{"formula": "L21 InAg2Sc", "case": "neutral indium-on-silver antisite defect, simulation box of 64 atoms", "xc": "SG4", "remark": "doubtful", "density of states within about 0.4 eV of the Fermi level [states/eV per atom]": 0.419}
{"formula": "(110)-oriented Ga2ScLa surface", "sg": "Fm-3m, #225", "case": "10.0 Å thick film", "xc": "r2SCAN meta-GGA", "mean distance to the nearest neighbour [Å]": 2.988, "distance between the film's outermost nuclei [Å]": 7.944, "shortest distance between two atoms [Å]": 2.923}
{"formula": "VNbF6", "sg": "Fm-3m, #225", "xc": "rMGGAC", "remark": "not the ground state", "density of states within about 0.4 eV of the Fermi level [states/eV per atom]": 0.653, "spin polarisation near the Fermi level [%]": -54.28, "largest spin moment on one atom [μB]": 2.621}
{"formula": "SnZnSeTe", "sg": "Cm", "xc": "rVV10", "density of states within about 0.4 eV of the Fermi level [states/eV per atom]": 0.074}
{"formula": "NbHf5N6", "sg": "R32, #155", "xc": "GGA-PBEsol", "formation energy [eV/atom]": -1.8}
{"formula": "MoPtPd", "case": "(110) film, about 11 Å thick (on the ordered crystal's own axes), with Ag for the outermost Pd", "xc": "SG4", "work function [eV]": 5.0}
{"formula": "(010)-oriented Al5Rh6Mn surface", "sg": "Cmmm, #65", "case": "18.9 Å thick film", "xc": "HSE06 hybrid DFT", "work function [eV]": 4.7}
{"formula": "(11-20)-oriented NiAs-type magnesium telluride surface", "sg": "P6_3/mmc, #194", "case": "6.3 Å thick film", "xc": "r2SCAN meta-GGA", "surface energy [J/m2]": 0.5}
{"formula": "(001)-oriented α-rubidium telluride surface", "sg": "Pnma, #62", "case": "10.9 Å thick film", "xc": "HSE12s+SOC", "calculated band gap [eV]": 2.1, "experimental value": "bulk Rb2Te (phase not stated): band gap = 3.3 eV"}
{"formula": "ZnCuScMg", "sg": "F-43m, #216", "xc": "GGA-PBEsol", "density of states within about 0.4 eV of the Fermi level [states/eV per atom]": 0.504}
{"formula": "Y4Mg5Ca", "sg": "P4/mmm, #123", "xc": "PET-OMAD-S (machine-learned potential)", "bulk modulus [GPa]": 37}
{"formula": "tetragonal calcium tungstate", "case": "substitutional gold impurity at the tungsten site, 1 in every 8 substituted", "xc": "HISS", "remark": "doubtful", "calculated widest gap near the Fermi level [eV]": 1.782}